Calculated properties

| formula | symmetry | functional | result |
|---|---|---|---|
| KSc2InSe4 | P-6m2 | HSE06 | calculated energy gap 1.47 eV |
| KMgInAs2 | I-4m2 | HSEsol | calculated E_g (direct) 1.19 eV; calculated density 4.05 g cm⁻³ |